Calculated properties

DFT (r2SCAN) predicts that non-crystalline Ge–Se–S (42 at.% Ge, 30 at.% Se and 28 at.% S) (remark: a learned potential made the glass) has a low-frequency dielectric constant of 13.312.

DFT (r2SCAN) gives amorphous Hf91Al9 oxide (remark: a learned potential made the glass) a low-frequency dielectric constant of 17.884.

DFT (r2SCAN) predicts that amorphous Hf62La24Al14 oxide (remark: a learned potential made the glass) has a low-frequency dielectric constant of 18.531.

DFT (r2SCAN) predicts that non-crystalline Si-Sr-O-N (cation ratio Si:Sr = 65:35, N/(N+O) = 0.59) (remark: a learned potential made the glass) has a low-frequency dielectric constant of 10.499.

DFT (r2SCAN) gives non-crystalline Si<sub>0.54</sub>Sr<sub>0.4</sub>Al<sub>0.06</sub>O<sub>x</sub> (remark: a learned potential made the glass) a low-frequency dielectric constant of 8.603.

DFT (r2SCAN) gives non-crystalline Si–As–Se (15 at.% Si, 6 at.% As and 79 at.% Se) (remark: a learned potential made the glass) a low-frequency dielectric constant of 7.138.

DFT (r2SCAN) predicts that non-crystalline Si<sub>0.55</sub>Al<sub>0.3</sub>Zn<sub>0.15</sub>O<sub>x</sub> (remark: a learned potential made the glass) has a low-frequency dielectric constant of 6.058.

DFT (r2SCAN) predicts that non-crystalline Al<sub>0.5</sub>Si<sub>0.39</sub>Mg<sub>0.11</sub>O<sub>x</sub> (remark: a learned potential made the glass) has a low-frequency dielectric constant of 6.791.

DFT (r2SCAN) predicts that non-crystalline Al<sub>0.68</sub>Ti<sub>0.22</sub>Si<sub>0.1</sub>O<sub>x</sub> (remark: a learned potential made the glass) has a low-frequency dielectric constant of 11.928.

DFT (r2SCAN) predicts that amorphous Si62B26Mg12 oxynitride with 59% N (remark: a learned potential made the glass) has a low-frequency dielectric constant of 7.132.

DFT (r2SCAN) gives non-crystalline Ge–Sb–Se (33 at.% Ge, 20 at.% Sb and 47 at.% Se) (remark: a learned potential made the glass) a low-frequency dielectric constant of 25.774.

DFT (r2SCAN) predicts that amorphous Al50Si50 oxynitride with 19% N (remark: a learned potential made the glass) has a low-frequency dielectric constant of 7.038.

DFT (r2SCAN) gives non-crystalline La<sub>0.39</sub>Ti<sub>0.37</sub>Si<sub>0.24</sub>O<sub>x</sub> (remark: a learned potential made the glass) a low-frequency dielectric constant of 19.749.

DFT (r2SCAN) predicts that non-crystalline Hf-Y-Zr-O-N (cation ratio Hf:Y:Zr = 67:19:14, N/(N+O) = 0.47) (remark: a learned potential made the glass) has a low-frequency dielectric constant of 24.405.

DFT (r2SCAN) predicts that non-crystalline zinc indium tin oxide (Zn<sub>0.4</sub>In<sub>0.34</sub>Sn<sub>0.26</sub>O<sub>1.43</sub>) (remark: a learned potential made the glass) has a low-frequency dielectric constant of 15.260.

DFT (r2SCAN) gives amorphous Si56Y36Al8 oxide (remark: a learned potential made the glass) a low-frequency dielectric constant of 8.974.

DFT (r2SCAN) gives non-crystalline Ta<sub>0.59</sub>Al<sub>0.25</sub>Hf<sub>0.16</sub>O<sub>x</sub> (remark: a learned potential made the glass) a low-frequency dielectric constant of 13.802.

DFT (r2SCAN) gives non-crystalline Ge–Sb–S (8 at.% Ge, 22 at.% Sb and 70 at.% S) (remark: a learned potential made the glass) a low-frequency dielectric constant of 12.253.

DFT (r2SCAN) gives non-crystalline Si<sub>0.31</sub>Al<sub>0.29</sub>B<sub>0.27</sub>Zr<sub>0.13</sub>O<sub>x</sub> (remark: a learned potential made the glass) a low-frequency dielectric constant of 5.906.

DFT (r2SCAN) gives non-crystalline Sn<sub>0.64</sub>Ga<sub>0.36</sub>O<sub>x</sub> (remark: a learned potential made the glass) a low-frequency dielectric constant of 13.761.

DFT (r2SCAN) gives non-crystalline B<sub>0.51</sub>P<sub>0.21</sub>Zr<sub>0.18</sub>Li<sub>0.1</sub>O<sub>x</sub> (remark: a learned potential made the glass) a low-frequency dielectric constant of 6.824.

DFT (r2SCAN) predicts that non-crystalline La-Hf-O-N (cation ratio La:Hf = 51:49, N/(N+O) = 0.12) (remark: a learned potential made the glass) has a low-frequency dielectric constant of 22.044.

DFT (r2SCAN) predicts that amorphous Zr57Hf43 oxynitride with 35% N (remark: a learned potential made the glass) has a low-frequency dielectric constant of 26.412.

DFT (r2SCAN) predicts that non-crystalline Ga<sub>0.6</sub>Zn<sub>0.4</sub>O<sub>x</sub> (remark: a learned potential made the glass) has a low-frequency dielectric constant of 11.734.

DFT (r2SCAN) predicts that amorphous Sn49Al26Si16Zn9 oxide (remark: a learned potential made the glass) has a low-frequency dielectric constant of 10.590.

DFT (r2SCAN) predicts that amorphous Bi10Te90 oxide (remark: a learned potential made the glass) has a low-frequency dielectric constant of 23.461.

DFT (r2SCAN) gives non-crystalline Zn<sub>0.48</sub>Al<sub>0.26</sub>In<sub>0.19</sub>Sn<sub>0.07</sub>O<sub>x</sub> (remark: a learned potential made the glass) a low-frequency dielectric constant of 12.129.

DFT (r2SCAN) gives non-crystalline In<sub>0.7</sub>Ge<sub>0.25</sub>Sn<sub>0.05</sub>O<sub>x</sub> (remark: a learned potential made the glass) a low-frequency dielectric constant of 13.805.

DFT (r2SCAN) predicts that non-crystalline La<sub>0.44</sub>W<sub>0.3</sub>Nb<sub>0.26</sub>O<sub>x</sub> (remark: a learned potential made the glass) has a low-frequency dielectric constant of 17.234.

DFT (r2SCAN) gives non-crystalline Al<sub>0.42</sub>Zr<sub>0.26</sub>Si<sub>0.25</sub>Ti<sub>0.07</sub>O<sub>x</sub> (remark: a learned potential made the glass) a low-frequency dielectric constant of 10.075.

DFT (r2SCAN) predicts that non-crystalline Sn<sub>0.53</sub>Al<sub>0.4</sub>In<sub>0.07</sub>O<sub>x</sub> (remark: a learned potential made the glass) has a low-frequency dielectric constant of 13.033.

DFT (r2SCAN) predicts that non-crystalline Ga–Ge–Te (18 at.% Ga, 29 at.% Ge and 53 at.% Te) (remark: a learned potential made the glass) has a low-frequency dielectric constant of 21.621.